the gas-phase protolysis AlF3 + HCOOH → Al(HCOO)F2 + HF by PW6B95-D3(BJ)//ωB97X-D3(BJ) (remark: the same calculation in ωB97M-V missed its lab check on activation energies; the saddle lies below the separated products) -> activation enthalpy at 298 K (from separated reactants, singlet path) -48.2 kJ/mol
the reaction Si2* → 2 Si* on Ir(111) by harmonic transition-state theory on optB88-vdW//rev-vdW-DF2 (remark: the same calculation in rev-vdW-DF2 missed its lab check on barriers; an earlier saddle may be higher; a reactant or product has no intact minimum) -> log10 of the backward rate constant in s⁻¹ (300 °C, per site at unit coverages) 10.0
BBr3 + SiCl3 → BBr2 + SiBrCl3 (abstraction, gas phase) by transition-state theory with Eckart tunneling on CCSD(T)//ωB97X-D3(BJ) (remark: this method's rates of abstraction were about tenfold off measurements; its basis overbinds saddles with such heavy atoms, so the barrier is probably too low) -> log10 of the rate constant in cm³ molecule⁻¹ s⁻¹ (100 °C, high-pressure limit) -22.0, log10 of the rate constant in cm³ molecule⁻¹ s⁻¹ (200 °C, high-pressure limit) -20.6, log10 of the rate constant in cm³ molecule⁻¹ s⁻¹ (300 °C, high-pressure limit) -19.6, log10 of the rate constant in cm³ molecule⁻¹ s⁻¹ (400 °C, high-pressure limit) -18.9
bare C54 TiSi2(001) surface, tricarbonyl(trimethylenemethane)ruthenium adsorbed on a full inhibitor layer of butanal (bound by butanal → C4H7O* + H*; 3.8 per nm²), supercell area of 1.57 nm² by transition-state theory on r2SCAN+rVV10 (remark: not checked against measurements; the inhibitors move aside, over an unknown barrier; the slab has a lower form; with estimated vibrations) -> Arrhenius activation energy of molecular desorption (250 °C) 0.54 eV, log10 of the prefactor of molecular desorption in s⁻¹ (250 °C) 17.6, log10 of the rate constant of molecular desorption in s⁻¹ (150 °C) 11.1, log10 of the rate constant of molecular desorption in s⁻¹ (250 °C) 12.3
Zn adatom on a free-standing 1H-TaS2 monolayer with a V_S2 column vacancy (top and bottom S of the same column missing), adsorption site, 46-atom periodic sheet by rev-vdW-DF2 -> work function (on the atom's side) 5.68 eV
pair of neutral In and Os atoms in vacuum, collision: head-on, energy: CM frame, electronic state: lowest found by scalar-relativistic ωB97M-V (remark: not checked against measurements) -> distance of closest approach (at 300 eV) 0.988 Å, distance of closest approach (at 1000 eV) 0.744 Å, distance of closest approach (at 3000 eV) 0.549 Å
clean TiN(100) surface, reaction [C6H4N3]* + MoO2Cl2 → Cl* + [C6H4N3]MoO2Cl* at a full inhibitor layer of benzotriazole (bound by benzotriazole → C6H4N3* + ½ H2; 5.0 per nm²), less one molecule per cell,, supercell area of 1.78 nm² by r2SCAN+rVV10 (remark: not checked against measurements; an unconfirmed saddle) -> transition-state energy (relative to the separated reactants) 0.91 eV
non-crystalline SiO2 with 4.1 surface OH groups per square nanometer, reaction [CH3O3S]* + Hf(NMe2)4 → NMe2* + [CH3O3S]Hf(NMe2)3 (Hf(NMe2)4 = tetrakis(dimethylamido)hafnium) at a full inhibitor layer of methanesulfonic acid (bound by MeSO3H + OH* → CH3SO3* + H2O; 3.4 per nm²), 1.45 nm² supercell, gas pressure 10 Pa by transition-state theory on HSE06-D3(BJ)//r2SCAN+rVV10 (remark: not checked against measurements; an unconfirmed saddle; one patch of a glass that a learned potential made; the separated products may be too high; the slab has a lower form; with estimated vibrations) -> log10 of the net rate per site in s⁻¹, ignoring competing reactions (150 °C) -5.9, log10 of the net rate per site in s⁻¹, ignoring competing reactions (250 °C) -5.8, log10 of the net rate per site in s⁻¹, ignoring competing reactions (350 °C) -5.7